Calculated properties

Crystal & Space group & System & Method & Remark & Result \\
\hline
BaCuFeF7 & Cc & - & r²SCAN+U and HSE06 & signs depend on the cell's orientation & piezoelectric charge constant (d$_{31}$) 2.3 pC/N; piezoelectric charge constant (d$_{32}$) 3.6 pC/N; piezoelectric charge constant (d$_{33}$) -7.9 pC/N; piezoelectric charge constant (d$_{35}$) 2.6 pC/N \\
SrCu2GeSe4 & Ama2 & - & r2SCAN meta-GGA & - & centre wavenumber of the strongest Raman band 186 1/cm; area percentage of the strongest Raman peak 39; scattering efficiency per unit path length and solid angle of the strongest Raman peak 16000 ×10⁻⁹ per cm per sr; total Raman scattering efficiency S 40000 ×10⁻⁹ per cm per sr; average electronic dielectric constant 8.22 \\
monoclinic Ca$_2$ZnMoO$_6$ & P2$_1$/c & - & r2SCAN meta-GGA & - & single-axis rms displacement u$_{rms}$ (Ca, 0 K) 0.049 Å; single-axis rms displacement u$_{rms}$ (Zn, 0 K) 0.042 Å; single-axis rms displacement u$_{rms}$ (Mo, 0 K) 0.032 Å; single-axis rms displacement u$_{rms}$ (O, 0 K) 0.057 Å \\
monoclinic Cu$_2$ZrSn$_2$S$_5$ & C2/m & - & r2SCAN meta-GGA & has imaginary modes; without LO-TO splitting & highest phonon wavenumber at q = 0 (without LO–TO splitting) 330 1/cm \\
trigonal SrMn(PO$_4$)$_2$ & P$\bar{3}$ & - & r²SCAN+U & - & vibrational free energy at 50 K 90 meV per atom; vibrational free energy at 100 K 88 meV per atom; vibrational free energy at 200 K 80 meV per atom; vibrational free energy at 298 K 66 meV per atom; vibrational free energy at 600 K -9 meV per atom; vibrational free energy at 1000 K -160 meV per atom \\
MnSn2(BO3)2 & C2/m & at 300 K & r²SCAN+U+rVV10 & - & median speed of the phonons responsible for heat conduction along the hardest heat-flow direction 1.2 km s⁻¹; median lifetime of the phonons responsible for heat conduction along the hardest heat-flow direction 19 ps \\
monoclinic BiGaAl$_2$S$_6$ & C2/c & - & r²SCAN+rVV10 & - & rms displacement u$_{rms}$ of Bi along [100] at T = 298 K 0.191 Å; root mean square displacement (RMSD) of Bi along the crystallographic b axis at 298 K 0.113 Å; u$_{rms}$,∥c(Bi, 298 K) 0.110 Å; rms displacement u$_{rms}$ of Ga along [100] at T = 298 K 0.146 Å; root mean square displacement (RMSD) of Ga along the crystallographic b axis at 298 K 0.113 Å; u$_{rms}$,∥c(Ga, 298 K) 0.111 Å \\
MgMo2O2(PO4)2 & P-1 & at 600 K & r²SCAN+U & - & cubic anharmonicity of the forces at classical thermal amplitudes as a percentage of the harmonic term 19; four-phonon scattering as a percentage of all scattering of heat-carrying phonons 24; tunnelling contribution as a percentage of thermal conductivity 20 \\